Calculated properties

[WC] TaRhNiCu in I-4m2, (100) surface, 3.8 Å film: N(E) within ~0.2 eV of EF = 0.940 states/eV per atom
[r2SCAN+D3(BJ)] orthorhombic Ti5NbRu6 in Immm, neutral titanium on the ruthenium site (TiRu) (next to 1 Nb and 7 Ti), 24-atom cell, from the pure elements: defect formation energy = 1.5 eV
[BEEF-vdW] cubic CoNiZnGe in F-43m, neutral zinc vacancy (VZn), 32-atom cell: N(E) within ~0.4 eV of EF = 0.593 states/eV per atom, electron spin polarization in an energy window around EF = -14.36 %, largest local magnetic moment (spin contribution) = 0.760 μB
[PBEsol+DMFT] Y6Sb2As3Te in P-1, Mn substituting for Sb, 1 in 6: highest long-lived on-site d-electron moment in the paramagnetic (PM) phase = 3.732 μB, largest instantaneous d-shell moment m_inst = 3.814 μB
[HSE06] Ca2Ge3O8 in C2/m, (110) surface, 5.1 Å film: conduction band minimum below the vacuum level = 3.2 eV
[LDA] cubic barium silicide, (001)-oriented surface, 8.3 Å film: computed band gap Eg = 0.0 eV; vs observed: bulk BaSi2 (Pnma): band gap 1.3 eV
[PBEsol] monoclinic gallium orthovanadate in C2/m, (001)-oriented surface, 18.6 Å film: surface energy σ = 0.4 J/m^2
[HSE06] CsAgBr2, (100) film, about 10 Å thick: computed Eg (direct) = 3.683 eV
[PBEsol] tetragonal Co3Cu in P4/mmm, neutral copper vacancy (VCu), 32-atom cell: average outward displacement of the defect's nearest neighbors = -0.033 angstrom, displacement d_max of the most displaced host atom = 0.058 angstrom
[PBEsol] HfTeSe4, Y substituting for Hf in a sheet, 16.7% Y (remark: doubtful): WF = 5.9 eV
[PBEsol] cubic DyNi4Cd in F-43m (remark: not the ground state): N(E) within ~0.4 eV of EF = 1.659 states/eV per atom, electron spin polarization in an energy window around EF = -55.60 %, largest local magnetic moment (spin contribution) = 4.830 μB
[WC] Ti8V3CrIr4 in Pm-3m (remark: doubtful: it includes the strain energy of another functional's geometry): mixing enthalpy with respect to Fm-3m Ti2CrIr and Fm-3m Ti2VIr = 2.111 meV per atom
[r²SCAN] tetragonal Zr2Sb in I4/mmm, (100)-oriented surface, 6.1 Å film: surface energy σ = 1.6 J/m^2
[r2SCAN+SOC] rhombohedral Hf2Ta2C3 in R3m, (11-20)-oriented surface, 8.0 Å film: N(E) within ~0.2 eV of EF = 0.562 states/eV per atom
[HSE06] monoclinic Ru3Pt2Ni in Cm, (010)-oriented surface, 4.1 Å film (remark: doubtful): WF = 4.6 eV
[HSE06] hexagonal WCo5 in P-62m, (10-10)-oriented surface, 15.1 Å film: computed band gap Eg = 0.0 eV
[PBEsol] Hf2Ta4Si3Ge in Amm2: bulk elastic modulus = 196 GPa
[r2SCAN+rVV10] orthorhombic Al2PAs in Pmn21, (100)-oriented surface, 9.8 Å film: conduction band minimum below the vacuum level = 3.8 eV
[HSE06] tetragonal SrRhCoAs2 in I-4m2, (100)-oriented surface, 3.9 Å film: net spin moment = 0.4 μ_B/atom
[SevenNet-l3i5 (machine-learned potential)] tetragonal UPS in P4/nmm, neutral uranium vacancy (VU), 24-atom cell, from the pure elements: defect formation energy = 2.5 eV
[HSE06] orthorhombic NbPdSi in Pnma, (010)-oriented surface, 3.7 Å film (remark: doubtful: it includes the strain energy of another functional's geometry): surface energy σ = 2.2 J/m^2
[r²SCAN] tetragonal TaMo in P4mm, neutral tantalum vacancy (VTa) (next to 8 Mo), 24-atom cell: N(E) within ~0.4 eV of EF = 0.805 states/eV per atom
[SOGGA] monoclinic Pt4PdNi3Ge8 in Cm, cobalt substitutional on nickel (CoNi) (site 3 of 3), 1 in 6: N(E) within ~0.4 eV of EF = 0.305 states/eV per atom
[r²SCAN] monoclinic K2TeBr4I2 in C2/m, (001)-oriented surface, 12.9 Å film: computed Eg (direct) = 2.231 eV
[rev-vdW-DF2] rhombohedral RhPd4 in R-3m, (10-11)-oriented surface, 7.1 Å film (remark: doubtful: it includes the strain energy of another functional's geometry): surface energy σ = 2.0 J/m^2
[PBEsol] ScAlO3 perovskite in Pnma, Ni substituting for Al, 1 in 8: energy of substitution = 6.2 eV
[PBEsol] trigonal BaCu2GeS4 in P3121, neutral copper vacancy (VCu), 24-atom cell, from the pure elements: defect formation energy = 0.9 eV
[r2SCAN+D3(BJ)] trigonal Hf3S4Te2 in P-3m1, neutral interstitial hydrogen (H_i), 36-atom cell, from the pure elements: defect formation energy = 1.0 eV
[LDA] trigonal Ta2WSe4Te2 in P3m1 (remark: doubtful: the cell's symmetry or starting geometry may have kept it from a lower structure): N(E) within ~0.4 eV of EF = 0.605 states/eV per atom
[HISS] monoclinic Hf3VS2Se6 in Cm, sheet, 1 layer: net spin moment = 0.1 μ_B/atom
[mTASK] orthorhombic perovskite YGaO3, cadmium substitutional on yttrium (CdY), 1 in 8: net spin magnetic moment per cell = 1 μB, largest local magnetic moment (spin contribution) = 0.332 μB
[HISS+SOC] monoclinic Pb2HgS3 in C2/m, (100)-oriented surface, 12.0 Å film: conduction band minimum below the vacuum level = 3.5 eV